Calculated properties

formula, symmetry, method, formation energy [eV per atom]
GaAl2As2Sb, "P3m1, trigonal", PBE, -0.31